DFT results

Within HSE06, LaSn2 (Fd-3m) (remark: without LO-TO splitting) is found to have a highest-frequency Γ mode without LO–TO splitting of 153 cm⁻¹.